Formula	Theory	Result
a Σ5(310) grain boundary in Mo with its tight atom taken out	PET-MAD (a learned potential, grain ang: 20, relaxed ang: 14)	segregation energy per defect -2.65 eV; boundary energy 1.63 J/m²; excess volume 0.201 Å
a Σ5(310) grain boundary in Mo with S in hole 1	r2SCAN (our DFT code, on a learned potential's structure, mesh ang: 32)	segregation energy per defect -2.78 eV
a Σ5(210) grain boundary in Mo with O in hole 1	r²SCAN	segregation energy per defect -3.09 eV; boundary energy 0.0200 J/m²; excess volume 0.568 Å
C-decorated Cu Σ5(210) grain boundary (one C atom in each of interstitial voids 1 and 2)	r2SCAN (VASP, on a learned potential's structure, cutoff ev: 450, mesh ang: 32)	segregation energy per defect -1.32 eV; boundary energy -1.96 J/m²
S-doped Cu Σ19(331) grain boundary (small-volume substitutional site)	LDA (VASP, on a learned potential's structure, mesh ang: 32)	segregation energy per defect -0.51 eV
a (10-13) grain boundary in Ru with O in hole 1	r²SCAN	segregation energy per defect -1.30 eV; boundary energy -0.14 J/m²; excess volume 0.447 Å
Ir Σ5(210) grain boundary with O at interstitial site 1	r²SCAN	segregation energy per defect -1.54 eV; boundary energy 0.13 J/m²; excess volume 0.749 Å; specific resistance 0.672 fΩ m²
a Σ19(331) grain boundary in Co with N in hole 1	r²SCAN	segregation energy per defect -0.81 eV; boundary energy 0.38 J/m²; excess volume 0.395 Å; specific resistance 0.972 fΩ m²
Ru (31-40) grain boundary (structure 2) with C at interstitial site 1	r2SCAN (our DFT code, on a learned potential's structure, mesh ang: 32)	segregation energy per defect -1.14 eV
Ru (10-13) grain boundary with S at interstitial site 1	PET-MAD (a learned potential, grain ang: 18, relaxed ang: 13)	segregation energy per defect -0.28 eV; excess volume 0.467 Å
a (11-24) grain boundary in Ru with N in hole 2	r2SCAN (VASP, on a learned potential's structure, cutoff ev: 450, mesh ang: 32, semicore: True)	segregation energy per defect -1.37 eV
Σ17(410) Cu GB with O_i (site 1) + O_i (site 2)	r2SCAN (VASP, on a learned potential's structure, cutoff ev: 450, mesh ang: 32)	segregation energy per defect -1.25 eV
a Σ13(510) grain boundary in Mo with C in hole 1	r2SCAN (VASP, on a learned potential's structure, cutoff ev: 450, mesh ang: 32, semicore: True)	segregation energy per defect -2.34 eV; boundary energy 0.48 J/m²
a Σ3(111) grain boundary in W with H in hole 1	HSE06 (our DFT code, on a learned potential's structure, mesh ang: 32)	segregation energy per defect -1.11 eV; boundary energy 1.85 J/m²
a Σ3(112) grain boundary in Cu with S in hole 1 and O in hole 2 and O for its tight atom	r²SCAN	segregation energy per defect -0.73 eV; boundary energy -1.55 J/m²; excess volume 2.05 Å; specific resistance 1.879 fΩ m²
W Σ19(116) GB + B (interstitial, site 2)	r2SCAN (our DFT code, on a learned potential's structure, coarse mesh)	segregation energy per defect -3.83 eV; boundary energy 0.84 J/m²